Calculated properties

Within optB88-vdW, Re1 Sn1 Te4 (space group P-6m2, hexagonal) is found to have a calculated band gap of 0.00 eV.